First-principles data

When Cu2HgGeSe2Te2 (space group Fmm2) is calculated with r²SCAN, the lattice parameter a is 8.478 angstrom, the lattice parameter b is 8.516 angstrom and the lattice constant c is 11.49 angstrom.
When CaZnAl (space group C2/m) is calculated with r²SCAN, the lattice parameter a is 9.597 angstrom, the lattice parameter b is 5.564 angstrom and the lattice constant c is 5.589 angstrom.
We ran HSE06 on In2BP2As (space group Cm) and found that its lattice parameter a is 12.91 angstrom, its lattice parameter b is 3.796 angstrom, its lattice constant c is 5.650 angstrom, its D_calc is 5.015 g/cm³, its ⟨dNN⟩ is 2.205 angstrom and its mean B–neighbor distance (4 nearest neighbors) is 2.097 angstrom.
When S incorporated on the Se sublattice (S_Se) (site 5 of 5) in Zr4SnSe5Te5 (space group P3m1) (1 in 20) is calculated with r2SCAN+D3(BJ), the lattice parameter a is 3.893 angstrom, the lattice constant c is 32.44 angstrom, the average distance from the dopant site to its 3 nearest neighbors is 2.559 angstrom and the relative change in volume per atom is -0.163 %.
We ran r²SCAN on Zr incorporated on the Sc sublattice (Zr_Sc) in LaScTiIr2 (space group I-4m2) (1 in 5) and found that its lattice parameter a is 4.321 angstrom, its lattice constant c is 11.30 angstrom, its average distance from the dopant site to its 4 nearest neighbors is 2.607 angstrom and its relative change in volume per atom is 0.537 %.
We ran r²SCAN on calcium wolframate (space group C2/c) and found that its lattice parameter a is 7.436 angstrom, its lattice parameter b is 11.36 angstrom and its lattice constant c is 5.257 angstrom.
We ran r²SCAN on Co incorporated on the In sublattice (Co_In) in Pd3In (space group Pm-3m) (1 in 8) (remark: doubtful: a missing or small moment may come from starting with too little spin, or none) and found that its lattice parameter a is 3.982 angstrom, its average distance from the dopant site to its 12 nearest neighbors is 2.756 angstrom and its relative change in volume per atom is -1.745 %.
We ran r²SCAN on Sr3CoPtO6 (space group R-3c) and found that its lattice parameter a is 9.576 angstrom and its lattice constant c is 11.25 angstrom.
When P incorporated on the S sublattice (P_S) in Be2Zn3SSe4 (space group I-4m2) (1 in 5) is calculated with HSE06, the lattice parameter a is 3.825 angstrom, the lattice constant c is 27.36 angstrom, the average distance from the dopant site to its 4 nearest neighbors is 2.257 angstrom and the relative change in volume per atom is 0.290 %.
When Ba substituting for La in LaAu3As2 (space group P-1) (1 in 4) is calculated with PBEsol, the lattice parameter a is 4.380 angstrom, the lattice parameter b is 7.863 angstrom, the lattice constant c is 8.565 angstrom, the average distance from the dopant site to its 12 nearest neighbors is 3.368 angstrom and the relative change in volume per atom is 0.120 %.
We ran r²SCAN on Sb incorporated on the Bi sublattice (Sb_Bi) in Au4In7Bi (space group P-43m) (1 in 4) and found that its lattice parameter a is 6.637 angstrom, its average distance from the dopant site to its 10 nearest neighbors is 3.148 angstrom and its relative change in volume per atom is -0.415 %.
When Hg incorporated on the Cu sublattice (Hg_Cu) in BaCu2GeSe4 (space group P3121) (1 in 6) is calculated with r²SCAN, the lattice parameter a is 6.544 angstrom, the lattice constant c is 16.69 angstrom, the average distance from the dopant site to its 4 nearest neighbors is 2.868 angstrom and the relative change in volume per atom is 3.603 %.